crystal, system, theory, remark, result
N vacancy near the interface of Si3N4 on the polar faces of GaN, "GaN(000-1)/a-Si3N4, N face, interface 2, 1.4 Å into a-Si3N4, site coordinated by 3 Si", TASK, one site in one model; not converged with the cell's size; the same calculation in HSE06 missed its lab check, Fermi level position above the GaN VBM where the stable charge state changes between +1 and -1 2.34 eV
oxygen vacancy near the Al2O3/GaN(0001) interface, "a-Al2O3 on Ga-face GaN(0001), interface 1, 1.1 Å into the a-Al2O3, 2 Al + 1 Ga neighbours", hybrid DFT (HSE06), one site in one model; a metastable level; includes a wider rearrangement of the stack; not converged with the cell's size; a lower structure may be missing; this method missed its lab check, "Fermi level position above the GaN VBM where the stable charge state changes between +2 and +1 2.55 eV; (+2/+1) charge transition level below the CBM of GaN 0.66 eV; (+2/+1) charge transition level above the VBM of amorphous Al2O3 3.09 eV; separation between the amorphous Al2O3 conduction-band edge and the +2/+1 trap level, EC − Et 2.35 eV"
nitrogen vacancy near the SiO2/GaN(1-100) interface, "in GaN, 1.8 Å from interface 2, bonded to 4 Ga atoms", TASK, one site in one model; one charge is only metastable; the defect moves or rebonds away from this site; the same calculation in HSE06 missed its lab check, Fermi level position above the GaN VBM where the stable charge state changes between +1 and 0 3.87 eV; Fermi level position above the GaN VBM where the stable charge state changes between +1 and -1 3.28 eV
V_Ga near the interface of pseudomorphic Al0.5Ga0.5N on GaN(0001), "6.0 Å inside Al0.5Ga0.5N, measured from interface 2 with the N-polar (000-1) face of GaN, bonded to 4 N", hybrid DFT (HSE06), one site in one model; a nearby site is lower; a lower state of another sort isn't counted; this method missed its lab check, Fermi level position above the GaN VBM where the stable charge state changes between -2 and -3 1.95 eV; (-2/-3) charge transition level below the CBM of GaN 1.26 eV; Fermi level position above the Al0.5Ga0.5N VBM where the stable charge state changes between -2 and -3 2.42 eV; (-2/-3) charge transition level below the CBM of Al0.5Ga0.5N 1.73 eV
H interstitial near the interface of fully strained Al0.25Ga0.75N on GaN(0001), "0.1 Å into the Al0.25Ga0.75N from interface 2, the N face, (000-1), of GaN against Al0.25Ga0.75N, bonded to 1 Ga + 1 N at charge +1, bonded to 1 Al + 2 Ga at charge -1", hybrid DFT (HSE06), one site in one model; its depth differs with its charge; this method missed its lab check, Fermi level position above the GaN VBM where the stable charge state changes between +1 and -1 2.76 eV; (+1/-1) charge transition level below the CBM of GaN 0.46 eV; Fermi level position above the Al0.25Ga0.75N VBM where the stable charge state changes between +1 and -1 2.97 eV; (+1/-1) charge transition level below the CBM of Al0.25Ga0.75N 0.75 eV
N dangling bond (backed by three Ga) with S in place of the N near the interface of Al2SiO5 on GaN(0001), "1.2 Å inside GaN from interface 2, Al2SiO5/GaN on the (000-1) N face", TASK, one site in one model; the same calculation in HSE06 missed its lab check, Fermi level position above the GaN VBM where the stable charge state changes between +1 and 0 0.47 eV